Simulation summary

| Compound | Space group | Case | Method | Result |
|---|---|---|---|---|
| rhombohedral MnCo3PbSi3 | R3, #146 | - | MACE-MPA-0 (machine-learned potential) | stiffness matrix element C44 52.62 GPa; Poisson's ratio (Voigt–Reuss–Hill average) 0.293; longitudinal acoustic velocity (polycrystalline average) 4.733 km/s; S-wave velocity of the polycrystalline material 2.561 km/s; Debye temperature Θ_D from the average sound velocity 361.4 K |
| Sc4InN5 | R-3m | -2% biaxial strain in the (0001) plane | rSCAN | theoretical E_g (direct) 1.599 eV |
| YTe2I2 | - | 2D sheet | DFT-r2SCAN | mean nearest-neighbor separation 2.875 Å; vertical distance between the top and bottom atoms 4.267 Å; cell length a 7.954 Å; length of lattice vector b 14.86 Å; ⟨d⟩ from the Y site to its 8 NNs 3.169 Å |
| Ta2W2MoS10 | - | sheet | DFT-PBEsol | workfunction 5.80 eV |
| monoclinic ZrTiO4 (zirconium titanate) | P2_1/m, #11 | - | SCAN | conduction-band effective mass 1.34 mₑ |
| monoclinic AlIn3N2As2 | Pm, #6 | uniaxially strained by -1.5% along [100] | SCAN | theoretical energy gap 0.00 eV |
| tetragonal NaZn2Al2 | I4/mmm, #139 | - | DFT-PBE | near-Fermi-level density of states (DOS, window half-width ≈ 0.2 eV) 0.368 states/eV per atom |
| tetragonal Ba2TiNbO6 | P4/mmm, #123 | - | MS2 | near-Fermi-level density of states (DOS, window half-width ≈ 0.2 eV) 0.212 states/eV per atom |